| formula | space group | functional | remark | result | observed |
|---|---|---|---|---|---|
| AlN | P4_2/mnm | r2SCAN meta-GGA | - | density 3.14 g/cm^3; formation energy ΔEcp relative to the most competing phases 33 meV/atom; cohesive energy 5.79 eV/atom | AlN (hexagonal, P63mc): cohesive energy 5.8 eV per atom (atomization energy from thermochemical data at 298 K); AlN (wurtzite, P63mc): density 3.26 g/cm³ (300 K) |
| Fe3B2 | P4/mbm | r2SCAN meta-GGA | - | ΔHf -0.3 eV/atom | - |
| MgIrZn2 | Fm-3m | r2SCAN meta-GGA | - | density 10.00 g/cm^3; cohesive energy 3.25 eV/atom; total DOS at the Fermi energy 0.36 per eV per atom | - |
| Rh2Ni2O5 | Pnma | r2SCAN+U | - | net spin moment 0.0 μB/atom | - |
| KCN | P6_3mc | DD-RSH-CAM | - | calculated bandgap energy 11.4 eV | - |
| monoclinic TiO | C2/m | r2SCAN+U | - | density 4.77 g/cm^3 | density 4.93 g/cm³ (α, monoclinic, theoretical density) |
| Li5Fe4SiO16P3 | P1 | r2SCAN+U | - | ΔHf -2.3 eV/atom | - |
| Pt6HfSc | R-3m | r2SCAN meta-GGA | - | incompressibility 230 GPa | - |
| Cs2LiCl3 | Pnma | PBE0 | - | calculated bandgap energy 7.0 eV | - |
| TiFeCu4O6 | Cm | LDA+U, by the generalised Bloch theorem | - | spin-spiral modulation wavelength with generalized Bloch boundary conditions 9 angstrom | - |
| AlHfBa | Pmmn | r2SCAN meta-GGA | - | density 5.68 g/cm^3; formation energy ΔEcp relative to the most competing phases 56 meV/atom; cohesive energy 4.26 eV/atom; total DOS at the Fermi energy 0.71 per eV per atom | - |
| HfCu4O4 | P4_122 | r2SCAN meta-GGA | - | volume per atom 13 A^3/atom | - |
| CdBeO2 | P41212 | r2SCAN meta-GGA | - | ΔHf -2.0 eV/atom | - |
| Ru3P4 | Pmn2_1 | r2SCAN+rVV10 | - | volume per atom 14 A^3/atom | - |
| PdCr4 | I4/mmm | r2SCAN+rVV10 | - | density 7.63 g/cm^3; formation energy ΔEcp relative to the most competing phases 106 meV/atom; cohesive energy 3.84 eV/atom; total DOS at the Fermi energy 0.54 per eV per atom | - |
| IrCu3O5 | P-1 | r2SCAN meta-GGA | the magnetic order is undecided | net spin moment 0.0 μB/atom | - |
| MnNiBi2O6 | C2/c | r2SCAN+U | - | net spin moment 0.5 μB/atom | MnNiBi2O6 (C2): saturation moment per atom 0.4 μB (bulk) |
| fcc Ge | - | r2SCAN meta-GGA | - | net spin moment 0.0 μB/atom | - |
| RbTiTe2 | C2/c | r2SCAN meta-GGA | - | ΔHf -1.1 eV/atom | - |
| TiPb2O5 | Cmce | a learned potential, on a structure that the potential relaxed and DFT didn't | - | MLIP-relaxed volume (no DFT relaxation) 13.41 A^3/atom; MLIP formation energy (MLIP-relaxed structure, no DFT relaxation) -1.770 eV/atom; ΔE_MLIP vs. competing phases (MLIP-relaxed, not DFT-relaxed) 123 meV/atom | - |
| CuF | Cmcm | r2SCAN meta-GGA | - | density 5.64 g/cm^3; cohesive energy 3.53 eV/atom | - |
| LiZrON | Cmcm | r2SCAN+rVV10 | - | ΔHf -2.4 eV/atom | - |
| Te2S | C2 | r2SCAN+rVV10 | - | calculated bandgap energy 0.8 eV | - |
| Ag6TiLa | Pm | r2SCAN meta-GGA | - | net spin moment 0.0 μB/atom | - |